Crystal; Symmetry; Functional; Result
CsKF2; Fd-3m; DFT-r2SCAN; "theoretical density 3.83 g/cm^3; energy relative to the most stable decomposition products 23 meV atom⁻¹; cohesive energy (E_coh) 3.69 eV atom⁻¹"
CuTaS3; Pnma; r²SCAN+D4; "theoretical density 5.52 g/cm^3; energy relative to the most stable decomposition products 46 meV atom⁻¹"